Calculated properties

- ZrGe2O6 (space group C2/c), V substituting for Zr, 1 in 4: r2SCAN+D3(BJ) net spin moment of the cell 1 μB, largest spin moment on one atom 0.834 μB
- monoclinic HfTi2GeO8 (space group #6), neutral H in an interstitial position, 24-atom cell: LDA (remark: doubtful: the moment doesn't fit the electron count, so bands are partly filled on this k-mesh) net spin moment of the cell 0.778 μB, largest spin moment on one atom 0.201 μB
- Zn2TiO4 (space group P4322), Sn substituting for Zn (6-fold site), 1 in 8: r2SCAN net spin moment of the cell 2 μB, largest spin moment on one atom 0.652 μB
- GaAlBN3 (space group P21), Zn substituting for B, 1 in 6: r2SCAN net spin moment of the cell 0.929 μB, largest spin moment on one atom 0.152 μB
- orthorhombic Sc4In2AlN7 (space group #44), neutral missing N atom (site 2 of 7), 28-atom cell: HSE06 (remark: doubtful) net spin moment of the cell 0.250 μB, largest spin moment on one atom 0.029 μB
- In5NP4 (space group Cm), neutral In vacancy (site 2 of 5), 30-atom cell: HSE06 (remark: doubtful) net spin moment of the cell 1 μB, largest spin moment on one atom 0.221 μB
- Cu2HgSiSe4 (space group Pmn21), Fe substituting for Cu, 1 in 8: vdW-DF2 net spin moment of the cell 3.074 μB, largest spin moment on one atom 2.666 μB
- orthorhombic Mg5CrSi6O18 (space group #44), close pair: r2SCAN net spin moment of the cell 8 μB, largest spin moment on one atom 3.304 μB, interaction energy of the pair (negative for attraction) 0.005 eV
- rhombohedral Al7P2AsSb4 (space group #160), substitutional Ge on the Sb site (site 1 of 4), 1 in 16: PBEsol (remark: doubtful: the moment doesn't fit the electron count, so bands are partly filled on this k-mesh) net spin moment of the cell 0.506 μB, largest spin moment on one atom 0.041 μB
- orthorhombic AgCrTiS4 (space group #24), substitutional Bi on the Ti site, 1 in 4: PBEsol net spin moment of the cell 11 μB, largest spin moment on one atom 2.566 μB
- wurtzite CdSe (space group #186), substitutional Nb on the Cd site, 5.56% Nb: HSE06 net spin moment of the cell 3 μB, largest spin moment on one atom 1.489 μB
- tetragonal ReOCl4 (space group #79), substitutional S on the O site, 1 in 5: r2SCAN net spin moment of the cell 5 μB, largest spin moment on one atom 0.861 μB